We ran r²SCAN+rVV10 on BiY$_2$ in I4/mmm and found that its density is 7.30 g/cm^3, its formation energy ΔE$_{cp}$ relative to the most competing phases is 28 meV atom⁻¹, its cohesion energy is 4.51 eV per atom and its total density of states (TDOS) at E$_F$ is 0.79 per eV per atom.
We ran DFT (r2SCAN) on Ni$_3$HfGe$_2$ in C2/m and found that its density is 10.11 g/cm^3, its formation energy ΔE$_{cp}$ relative to the most competing phases is 45 meV atom⁻¹, its cohesion energy is 5.17 eV per atom and its total density of states (TDOS) at E$_F$ is 0.47 per eV per atom.
We ran DFT (r2SCAN) on TaHf$_4$ScGe$_4$ in P4/m and found that its density is 11.08 g/cm^3, its formation energy ΔE$_{cp}$ relative to the most competing phases is 39 meV atom⁻¹, its cohesion energy is 6.01 eV per atom and its total density of states (TDOS) at E$_F$ is 0.58 per eV per atom.
We ran DFT (r2SCAN) on In$_3$Cd$_3$Sc$_2$ in Pmmm and found that its density is 7.36 g/cm^3, its formation energy ΔE$_{cp}$ relative to the most competing phases is -3 meV atom⁻¹, its cohesion energy is 2.67 eV per atom and its total density of states (TDOS) at E$_F$ is 0.45 per eV per atom.
We ran DFT (r2SCAN) on CoFeB in Fmmm and found that its density is 7.89 g/cm^3, its formation energy ΔE$_{cp}$ relative to the most competing phases is 45 meV atom⁻¹, its cohesion energy is 5.39 eV per atom and its total density of states (TDOS) at E$_F$ is 0.51 per eV per atom.
When gadolinium titanium tantalate in P312 is calculated with r²SCAN+U, the density is 6.99 g/cm^3 and the formation energy ΔE$_{cp}$ relative to the most competing phases is 41 meV atom⁻¹.
When CdI2-type hafnium ditelluride is calculated with r²SCAN+rVV10, the density is 7.78 g/cm^3, the formation energy ΔE$_{cp}$ relative to the most competing phases is -125 meV atom⁻¹, the cohesion energy is 4.88 eV per atom and the total density of states (TDOS) at E$_F$ is 0.12 per eV per atom.
When zirconium digermanide in Cmcm is calculated with DFT-PBEsol, the density is 7.37 g/cm^3, the formation energy ΔE$_{cp}$ relative to the most competing phases is -98 meV atom⁻¹ and the total density of states (TDOS) at E$_F$ is 0.27 per eV per atom.
When Ni$_3$Y in R-3m is calculated with DFT (r2SCAN), the density is 7.79 g/cm^3, the formation energy ΔE$_{cp}$ relative to the most competing phases is -3 meV atom⁻¹, the cohesion energy is 4.87 eV per atom and the total density of states (TDOS) at E$_F$ is 0.72 per eV per atom.
We ran DFT (r2SCAN) on Y$_3$Te$_2$ in R-3m and found that its density is 5.57 g/cm^3, its formation energy ΔE$_{cp}$ relative to the most competing phases is 63 meV atom⁻¹, its cohesion energy is 4.57 eV per atom and its total density of states (TDOS) at E$_F$ is 0.59 per eV per atom.
We ran DFT (r2SCAN) on Y$_4$AsS$_3$ in Pm-3m and found that its density is 4.96 g/cm^3, its formation energy ΔE$_{cp}$ relative to the most competing phases is -2 meV atom⁻¹, its cohesion energy is 5.69 eV per atom and its total density of states (TDOS) at E$_F$ is 0.39 per eV per atom.
When ThRu2Ge2 in I4/mmm is calculated with rev-vdW-DF2, the density is 10.57 g/cm^3, the formation energy ΔE$_{cp}$ relative to the most competing phases is -38 meV atom⁻¹ and the total density of states (TDOS) at E$_F$ is 0.51 per eV per atom.
When Heusler InNi$_2$Sc is calculated with DFT-PBEsol, the density is 7.79 g/cm^3, the formation energy ΔE$_{cp}$ relative to the most competing phases is 7 meV atom⁻¹ and the total density of states (TDOS) at E$_F$ is 0.60 per eV per atom.
When Ga$_2$Y$_5$Sb$_2$ in Cmce is calculated with r²SCAN+rVV10, the density is 5.76 g/cm^3, the formation energy ΔE$_{cp}$ relative to the most competing phases is -23 meV atom⁻¹, the cohesion energy is 4.73 eV per atom and the total density of states (TDOS) at E$_F$ is 0.34 per eV per atom.
We ran r²SCAN+rVV10 on Mg$_4$GeSi in R-3m and found that its density is 2.58 g/cm^3, its formation energy ΔE$_{cp}$ relative to the most competing phases is -1 meV atom⁻¹ and its cohesion energy is 2.97 eV per atom.
When Nb$_4$Ba$_5$O$_{15}$ in P-3m1 is calculated with DFT (r2SCAN), the density is 6.24 g/cm^3, the formation energy ΔE$_{cp}$ relative to the most competing phases is -42 meV atom⁻¹ and the cohesion energy is 6.48 eV per atom.